First-principles data

MgCdSSe (11-20) surface (No. 156), 8.3 Å thick film / r2SCAN meta-GGA / electron affinity 3.71 eV
PtSe2 (R-3m), sheet, 1 layer / HSE06+BSE / electron–hole binding energy of the lowest direct excitonic state 0.501 eV / photon energy of the first optically allowed exciton resonance 1.724 eV
hafnium zirconium niobium sulfide HfZr3NbS10 (No. 156), point defect Sb_{S} (site 7 of 10), substituted fraction x = 1/30 / r2SCAN+D3(BJ) / substitutional energy 3.52 eV
Pb6STe5 (10-10) surface (No. 164), 11.7 Å thick film / r2SCAN meta-GGA / electron affinity 4.11 eV
lutetium bismuth oxide LuBiO4 (No. 14) / DFT (PBEsol) / cell volume per atom 13.0 Å³ per atom
intermetallic Ca2LaIr (100) surface (No. 62), 3.8 Å thick film / HSE06 hybrid DFT / density of states within about 0.2 eV of the Fermi energy 0.528 states/eV per atom
intermetallic Fe2Ni5 (11-20) surface (No. 166), 3.7 Å thick film / r2SCAN meta-GGA / density of states within about 0.2 eV of the Fermi energy 0.828 states/eV per atom / spin polarisation near the Fermi level -60.02 % / largest single-site spin moment (m_max) 3.176 μB
intermetallic Ru5Co7 (No. 156) / optB86b-vdW / density of states within about 0.4 eV of the Fermi energy 1.152 states/eV per atom / spin polarisation near the Fermi level -15.37 % / largest single-site spin moment (m_max) 1.615 μB
intermetallic Mo2Ru3Ni (No. 187) / MACE-MPA-0 (machine-learned potential) / G_Hill 88.59 GPa / E_Hill 238.4 GPa / stiffness matrix element C11 390.6 GPa / stiffness matrix element C12 203.1 GPa / stiffness matrix element C13 178.7 GPa / stiffness matrix element C33 410.0 GPa
TiFePt2 (I4/mmm) / PET-OMat-S (machine-learned potential) / K0 161 GPa
Sc2AsTe (No. 194) / DFT (PBEsol) / formation energy from the elements -1.41 eV atom⁻¹
La3Co2Si2N3 (I4/mmm) / PET-OMat-S (machine-learned potential) / cell volume per atom 16.0 Å³ per atom
intermetallic CoPt5 (100) surface (No. 65), 7.7 Å thick film / r2SCAN meta-GGA / density of states within about 0.2 eV of the Fermi energy 1.008 states/eV per atom / spin polarisation near the Fermi level -8.10 % / largest single-site spin moment (m_max) 2.350 μB
Al2PBi (I-42d), Si substituting for P, 1 in 8 / DFT-LDA / computed widest DOS gap near the Fermi level EF 0.729 eV / computed electronic gap between occupied and empty levels 0.000 eV
intermetallic MnRh2In (No. 123), neutral point defect In_{Rh}, biaxial ε∥ = -1% on (001), 32 atoms/cell / SOGGA11 / density of states within about 0.4 eV of the Fermi energy 0.586 states/eV per atom / spin polarisation near the Fermi level 43.47 % / total spin magnetic moment of the cell 33.89 μB / largest single-site spin moment (m_max) 3.520 μB
Ca3Pt7Zn2 (C2/m), neutral Pt vacancy (7-fold site), 36-atom cell, from the pure elements / HSE06 hybrid DFT (remark: doubtful: it includes the strain energy of another functional's geometry) / E_form 2.08 eV
palladium nickel antimonide PdNiSb (No. 216), point defect Ge_{Sb}, substituted fraction x = 1/8 / HISS / density of states within about 0.4 eV of the Fermi energy 0.429 states/eV per atom
zinc hafnium oxide ZnHfO3 (No. 161) / RPA@r2SCAN / formation energy from the elements -2.90 eV atom⁻¹
intermetallic ZrTaW4 (No. 186) / r2SCAN+SOC / cell volume per atom 17.9 Å³ per atom
intermetallic FePt9Cu2 (No. 123), neutral point defect V_{Pt} (site 1 of 4), supercell of 48 atoms / r2SCAN meta-GGA (remark: not the ground state; doubtful) / total spin magnetic moment of the cell 17.58 μB
hafnium chromium nitride Hf2CrN3 (No. 71) / DFT (PBEsol) (remark: without LO-TO splitting) / highest phonon wavenumber at q = 0 (without LO–TO splitting) 634 1/cm
scandium gallium aluminum nitride Sc2GaAlN4 (No. 12), (010)-oriented surface, 4.6 Å thick film / DFT-LDA / electron affinity 3.53 eV
In5Al2N3As4 (No. 160), point defect Sn_{In} (site 5 of 5), substituted fraction x = 1/15 / r2SCAN+SOC (remark: doubtful: it includes the strain energy of another functional's geometry) / substitutional energy 0.40 eV
ordered La3Sn0.5Ge0.5 (No. 123) / optB88-vdW / density of states within about 0.4 eV of the Fermi energy 1.171 states/eV per atom